Computed values

Calculations on silver incorporated on the nitrogen sublattice in titanium aluminum nitride (TiAlN2) in I41/amd, no. 141 (ordered alloy) with PBEsol on r2SCAN geometries (remark: not checked against measurements) yield an E_sol(Ag) vs. bulk Ag and N₂ of 10.25 eV.
With r2SCAN+rVV10 on r2SCAN geometries, we obtain for an additional tin atom in the amorphous Al₂O₃ matrix (charge state q = 0, lowest-energy site per supercell, averaged over supercells) (remark: not checked against measurements; a learned potential made the glass) a dissolution energy relative to bulk Sn of 2.91 eV and a solution energy relative to a free Sn atom of -0.48 eV.
With optB86b-vdW on r2SCAN geometries, we obtain for Ni on W's site in WC in P-6m2 (remark: not checked against measurements) a dissolution energy of Ni with elemental bulk Ni and W as reference states of 3.41 eV.
With PBE0-D3(BJ) on r2SCAN+rVV10 geometries, we obtain for one CO molecule in a-Si₄O₅N₂ (most stable site in a single supercell, center 3.12 Å from the nearest unperturbed host atom, shortest guest–host distance d(O–O) = 2.99 Å) (remark: not checked against measurements; a learned potential made the glass; for the intact gas, which may also react with the glass) a solution energy E_sol (gas-phase reference, negative = bound) of -0.33 eV.
With r²SCAN, we obtain for a substitutional Mo impurity at the Si site (MoSi) in titanium disilicide in No. 70 (remark: not checked against measurements) a dissolution energy of Mo with elemental bulk Mo and Si as reference states of 1.65 eV.
With PBE0-D3(BJ) on r2SCAN+rVV10 geometries, we obtain for one H2O molecule in a-ZrO₂ (energetically preferred site in one glass model, centered 2.1 Å from the nearest atom of the unperturbed network, closest approach H–O at 1.40 Å) (remark: not checked against measurements; a learned potential made the glass; for the intact gas, which may also react with the glass) a solution energy E_sol (gas-phase reference, negative = bound) of -0.86 eV.
With rev-vdW-DF2 on r2SCAN+rVV10 geometries, we obtain for one H2O molecule in amorphous SiO2 of ordinary density, built by bond switching (at one cell's lowest site, centred 2.62 Å from the nearest atom of the undisturbed glass, closest contact H to O 2.00 Å) (remark: not checked against measurements; the glass is a bond-switching model) a solution energy E_sol (gas-phase reference, negative = bound) of -0.41 eV.
Calculations on a substitutional Co impurity at the C site (CoC) in tungsten semicarbide in No. 162 (most stable of the symmetry-inequivalent sites, chemical-potential limits from the pure elements or the onset of spontaneous vacancies, other compounds neglected) with optB86b-vdW on r2SCAN geometries (remark: not checked against measurements) yield an E_sol(Co), W-rich, μ_Co = E_bulk(Co) of 3.15 eV and an E_sol(Co), C-rich, μ_Co = E_bulk(Co) of 3.31 eV.
Calculations on an extra Ni atom in amorphous CaMgSi2O6 (charge +3, Fermi level at mid-gap, mean over cells' lowest sites) with PBEsol on r2SCAN geometries (remark: not checked against measurements; a learned potential made the glass; charge or spin leaves the guest in some cells) yield a dissolution energy relative to bulk Ni of 4.84 eV and a solution energy relative to a free Ni atom of -0.62 eV.
Calculations on an additional molybdenum atom in the amorphous HfSiO₄ matrix (charge state q = 0, lowest-energy site per supercell, averaged over supercells) with r²SCAN (remark: not checked against measurements; a learned potential made the glass; charge or spin leaves the guest in some cells) yield a dissolution energy relative to bulk Mo of 3.68 eV and a solution energy relative to a free Mo atom of -1.94 eV.
With PBE0-D3(BJ) on r2SCAN+rVV10 geometries, we obtain for one H2 molecule in FSG (SiOF) with 7 at.% F (modeled as Si₃₆F₈O₆₈) (energetically preferred site in one glass model, centered 2.97 Å from the nearest atom of the unperturbed network, closest approach H–F at 2.71 Å) (remark: not checked against measurements; the glass is a bond-switching model) a solution energy E_sol (gas-phase reference, negative = bound) of -0.14 eV.
Calculations on one He atom in a-Ga₂O₃ (energetically preferred site in one glass model, centered 2.51 Å from the nearest atom of the unperturbed network, closest approach He–O at 2.54 Å) with rev-vdW-DF2 on r2SCAN+rVV10 geometries (remark: not checked against measurements; a learned potential made the glass) yield a solution energy E_sol (gas-phase reference, negative = bound) of 0.13 eV.
With r²SCAN, we obtain for an additional copper atom in the amorphous Zr₆₁Ni₃₉ matrix (largest-void insertion with ionic relaxation, mean of the per-site values) (remark: not checked against measurements; a learned potential made the glass) a dissolution energy relative to bulk Cu of 0.16 eV.
Calculations on Ru on Ti's site in TiAl3 in I4/mmm with optB86b-vdW on r2SCAN geometries (remark: not checked against measurements) yield a dissolution energy of Ru with elemental bulk Ru and Ti as reference states of 0.14 eV.
With HSE06 on r2SCAN geometries, we obtain for an additional manganese atom in the amorphous SiO₂ matrix (charge state q = 0, lowest-energy site per supercell, averaged over supercells) (remark: not checked against measurements; a learned potential made the glass) a solution energy relative to a free Mn atom of -0.42 eV.
Calculations on an additional cobalt atom in the amorphous TiO₂ matrix (charge q = +3, E_F − E_VBM = E_g/2, mean of the per-cell minimum-energy sites) with PBEsol on r2SCAN geometries (remark: not checked against measurements; a learned potential made the glass) yield a dissolution energy relative to bulk Co of -0.49 eV and a solution energy relative to a free Co atom of -6.32 eV.
Calculations on interstitial S in RuAl in Pm-3m (most stable site, S next to 2 Al and 4 Ru, S taken from H2S with release of H2) with PBEsol on rescaled r2SCAN geometries (remark: not checked against measurements) yield a solution energy without ZPE correction of 2.84 eV and a ΔE_sol (with r2SCAN ZPE correction) of 2.78 eV.
Calculations on Co interstitial in a-SiOCN with 11% H (charge q = +2, E_F − E_VBM = E_g/2, mean of the per-cell minimum-energy sites) with r2SCAN+rVV10 on r2SCAN geometries (remark: not checked against measurements; the glass is a bond-switching model) yield a dissolution energy relative to bulk Co of 4.14 eV and a solution energy relative to a free Co atom of -0.75 eV.
Calculations on an extra Al atom in amorphous Zr2Al2O7 (charge +3, Fermi level at mid-gap, mean over cells' lowest sites) with r2SCAN+rVV10 on r2SCAN geometries (remark: not checked against measurements; a learned potential made the glass) yield a dissolution energy relative to bulk Al of -3.52 eV and a solution energy relative to a free Al atom of -7.25 eV.
With RPBE on r2SCAN geometries, we obtain for an extra La atom in amorphous WN (relaxed from the largest voids, mean over sites) (remark: not checked against measurements; a learned potential made the glass) a dissolution energy relative to bulk La of -1.23 eV.
Calculations on an additional molybdenum atom in the amorphous Nb₂O₅ matrix (charge q = +3, E_F − E_VBM = E_g/2, mean of the per-cell minimum-energy sites) with r2SCAN+rVV10 on r2SCAN geometries (remark: not checked against measurements; a learned potential made the glass) yield a dissolution energy relative to bulk Mo of -2.74 eV and a solution energy relative to a free Mo atom of -8.73 eV.
With r²SCAN, we obtain for borosilicate glass with four B for every 15 Si, containing one interstitial Ru atom (charge q = +3, E_F − E_VBM = E_g/2, mean of the per-cell minimum-energy sites) (remark: not checked against measurements; the glass is a bond-switching model) a dissolution energy relative to bulk Ru of 11.07 eV and a solution energy relative to a free Ru atom of 4.80 eV.
With r²SCAN, we obtain for an additional potassium atom in the amorphous Ta₂N matrix (largest-void insertion with ionic relaxation, mean of the per-site values) (remark: not checked against measurements; a learned potential made the glass) a dissolution energy relative to bulk K of 3.28 eV.
Calculations on Ba interstitial in hydrogenated amorphous silicon carbonitride (a-SiCN:H, 39 at.% H) (charge state q = 0, lowest-energy site per supercell, averaged over supercells) with r2SCAN+rVV10 on r2SCAN geometries (remark: not checked against measurements; the glass is a bond-switching model) yield a dissolution energy relative to bulk Ba of -1.47 eV and a solution energy relative to a free Ba atom of -3.66 eV.